At the r²SCAN+rVV10//rev-vdW-DF2 level, the reaction CH3C(CH3)CH3* → CH3C(CH2)CH3* + H* on Ru(10-15) (remark: the same calculation in rev-vdW-DF2 missed its lab check) shows an activation barrier from the adsorbed reactant of 0.09 eV.

At the RPBE//rev-vdW-DF2 level, the reaction TiCpCl3* → Ti(cyclo[CCHCHCHCH])Cl3* + H* on Si-terminated C49-TiSi2(021) (axes a < c < b) (remark: further bonds break past the saddle; the reactant is unbound in this method, so this means little) shows an activation barrier from the adsorbed reactant of 1.05 eV.

According to optB88-vdW//rev-vdW-DF2, the reaction MoOBr* → MoBr* + O* on Si-terminated tetragonal MoSi2(112) precovered with 12.1 O per nm² (1.24 nm² cell) (remark: the same calculation in rev-vdW-DF2 missed its lab check on clean surfaces' barriers; the surface itself rearranges; the layer rearranges into a higher form than its reference, and a lower one may exist; the layer has a lower arrangement that the search missed; the barrier may be too high, as the path starts above the reactants' lowest state; may include a further rebuilding of the surface) has an activation barrier from the adsorbed reactant of 2.50 eV.

At the optB88-vdW//rev-vdW-DF2 level, the dissociation of adsorbed CCHCHC(O)CHC into adsorbed CCHCHCCHC and O on Rh(111) (remark: the same calculation in rev-vdW-DF2 missed its lab check) shows an activation barrier from the adsorbed reactant of 0.81 eV.